HSE06 on r2SCAN geometries gives a Ga atom (bonded to 4 O; 2.57 Å from the defect) at interstitial H (charge -1; as a hydroxyl; nearest metals Ga at 2.3 Å, Ga at 2.6 Å, Ga at 2.7 Å, Zn at 3.0 Å and Ga at 3.2 Å) in amorphous gallium-zinc oxide (5:1 Ga:Zn) (remark: such values missed their lab check; a learned potential made the glass; metals trap two of the electrons; includes a lasting rearrangement of the glass) a ⁷¹Ga quadrupole coupling constant (C_Q) of 24.8 MHz.